DFT results

Calculations on Sn hopping along the Rh/TiN coincidence interface (Rh(111) ∥ TiN(111), Ti-terminated) (16:13 heterointerface supercell, azimuthal angle 13.9°, misfit strain of -0.4% and -0.4% accommodated in TiN) with GGA-PBEsol (remark: the same calculation in r2SCAN missed its lab check; an idealized interface; metastable, as the host can rebuild around the defect) yield a segregation energy relative to the most stable site in bulk Rh (negative = favourable) of -0.22 eV. With r²SCAN, we obtain for Si diffusion along the coincidence interface of Rh(111) with Al-terminated α-Al2O3(0001) (3:1 heterointerface supercell, azimuthal angle 30°, misfit strain of -2.2% and -2.2% accommodated in Al2O3) (remark: this method missed its lab check; an idealized interface; the cell's two interfaces act on each other across the thin layer) a segregation energy relative to the most stable site in bulk Rh (negative = favourable) of -0.43 eV. Calculations on Al diffusion along the Σ9 (221)[1-10] STGB in fcc Rh with RPBE (remark: the same calculation in r2SCAN missed its lab check) yield a segregation energy relative to the most stable site in bulk Rh (negative = favourable) of -0.07 eV. With r²SCAN, we obtain for F diffusion along the coincidence interface of Rh(111) with N-terminated wurtzite AlN(000-1) (4:3 heterointerface supercell, azimuthal angle 30°, misfit strain of -0.1% and -0.1% accommodated in AlN) (remark: this method missed its lab check; an idealized interface) a segregation energy relative to the most stable site in bulk Rh (negative = favourable) of -2.02 eV. Calculations on in-plane Mo diffusion along the coincidence interface between Rh(111) and Si-terminated 3C-SiC(111) (4:3 heterointerface supercell, azimuthal angle 30°, misfit strain of 0.7% and 0.7% accommodated in SiC) with GGA-PBEsol (remark: the same calculation in r2SCAN missed its lab check; an idealized interface) yield a segregation energy relative to the most stable site in bulk Rh (negative = favourable) of -0.07 eV.